{"compound": "clean Ir(111)", "system": "loss peak (mostly the umbrella of CH3 bonded to Al) in the infrared difference spectrum (after less before, reacting groups only, field normal to the surface, 20 cm-1 line width) of the step Cl* + AlMe2* → AlMe2Cl (earlier: AlMe2Cl monomer dissociates at its bond to Cl), simulation cell of 1.0 nm²", "method": "r²SCAN+rVV10", "remark": "not checked against measurements; the product may have lower forms", "IIR lost per cell (one line of equal height) [km/mol]": 5.3}
{"compound": "amorphous InGaZnO4 surface with 6.9 OH groups per nm²", "system": "loss peak (mostly the O-H stretch of hydrogen-bonded OH bonded to two Zn) in the infrared difference spectrum (after less before, reacting groups only, field normal to the surface, 20 cm-1 line width) of the step O-H* + O-SiH2(NEt2)* → (O)2SiH2* + HNEt2 (earlier: SiH2(NEt2)2 binds at O-H and loses NEt2 as HNEt2), simulation cell of 1.2 nm²", "method": "r²SCAN+rVV10", "remark": "not checked against measurements; one small patch, and a learned potential made the glass; the product may have lower forms", "IIR lost per cell (one line of equal height) [km/mol]": 23}
{"compound": "Si(100)-(2×1) with 0.5 ML NH2 and 0.5 ML H (one of each on every dimer, NH2 all on one side of the row)", "system": "loss peak (mostly the scissor of NH2 bonded to Si) in the infrared difference spectrum (after less before, reacting groups only, field normal to the surface, 20 cm-1 line width) of the step N-H* + SiMe3(NMe2) → N-SiMe3* + HNMe2, simulation cell of 1.2 nm²", "method": "r²SCAN+rVV10", "remark": "not checked against measurements; the product may have lower forms", "IIR lost per cell (one line of equal height) [km/mol]": 21}